{"formula": "Ce_Mg-doped MgZnO₂ (Pmc21) at 6.25% site fraction, 1.3×10²¹ Ce/cm³", "case": "ordered alloy, periodic array of neutral dopants, at the undoped r2SCAN lattice, no spin-orbit coupling", "xc": "HSE06 on r2SCAN geometries", "remark": "this method missed its lab check", "rigid-band electron optical mass along [100] of the dopant-free host at the same carrier concentration [m0]": 0.480, "optical mass for E ∥ b in the rigid-band model of the undoped crystal at matched electron density [m0]": 0.496, "optical effective mass along the c axis (undoped host, rigid bands, same electron concentration) [m0]": 0.488}